{"compound": "(2×1)-reconstructed silicon (100) surface with one fluorine atom bonded to each dimer atom", "system": "one impact of a neutral 15 eV Ar atom, incident along the normal, on a line that passes 1.31 Å from Si 2.5 Å below the top and 0.63 Å from Si 3.9 Å below the top, slab at 0 K, depths below the host's highest atom, negative above it", "method": "r2SCAN molecular dynamics", "remark": "one trajectory, not a mean", "depth coordinate of the projectile at time 1.3 fs [Å]": -4.01, "depth coordinate of the projectile at time 8.9 fs [Å]": -3.36, "depth coordinate of the projectile at time 16.6 fs [Å]": -2.71, "depth coordinate of the projectile at time 24.4 fs [Å]": -2.06, "depth coordinate of the projectile at time 32.5 fs [Å]": -1.41, "depth coordinate of the projectile at time 40.5 fs [Å]": -0.77}
{"compound": "W(100) without adsorbates", "system": "one impact of a neutral 15 eV He atom, 0° off-normal, 0 K slab, initial line of flight 0.77 Å from W in the top layer and 1.23 Å from W at z = 1.5 Å, depth z positive into the slab from the outermost host atom", "method": "r2SCAN molecular dynamics", "remark": "one trajectory, not a mean", "depth coordinate of the projectile at time 0.5 fs [Å]": -3.42, "depth coordinate of the projectile at time 2.9 fs [Å]": -2.77, "depth coordinate of the projectile at time 5.3 fs [Å]": -2.12, "depth coordinate of the projectile at time 7.8 fs [Å]": -1.47, "depth coordinate of the projectile at time 11.1 fs [Å]": -0.79, "depth coordinate of the projectile at time 14.1 fs [Å]": -0.67}
{"compound": "bare Pt(111)", "system": "one impact of a neutral 4 eV Xe atom, incident at 45° from the normal, on a line that passes 1.09 Å from Pt at the top and 1.00 Å from Pt at the top, slab at 0 K, depths below the host's highest atom, negative above it", "method": "r2SCAN molecular dynamics", "remark": "one trajectory, not a mean", "depth coordinate of the projectile at time 1.3 fs [Å]": -4.35, "depth coordinate of the projectile at time 27.2 fs [Å]": -3.90, "depth coordinate of the projectile at time 53.7 fs [Å]": -3.43, "depth coordinate of the projectile at time 80.2 fs [Å]": -2.97, "depth coordinate of the projectile at time 107.4 fs [Å]": -2.52, "depth coordinate of the projectile at time 136.6 fs [Å]": -2.14}